Calculated properties

tetragonal HfW₃N₂ (P4mm) was studied in revTPSS, where its density of states within about 0.4 eV of the Fermi level equals 0.320 states/eV per atom.

Within r2SCAN, triclinic Ni₂BrCl₃ (P1) is found to have a calculated band gap of 0.30 eV.